First-principles data

Formula & Space group & System & Theory & Remark & Result \\
\hline
Fe5GaP & P4/mmm & neutral Fe-on-P antisite, 28-atom cell & DFT-HSE06 & - & DOS near E$_F$ (about ±0.4 eV) 0.364 states/eV per atom; degree of spin polarisation around E$_F$ -18.70 %; net spin magnetisation per cell 54.06 μ_B; highest spin moment of any atom 2.815 μ_B \\
MgZn3Se4 & P-43m & neutral Mg vacancy, 32-atom cell & HISS & doubtful & net spin magnetisation per cell 0.250 μ_B; highest spin moment of any atom 0.041 μ_B \\